{"formula": "Al₃AuSc₂", "sg": "No. 212", "case": "no spin", "xc": "DFT-r2SCAN", "cell volume per atom [Å³ per atom]": 17.8}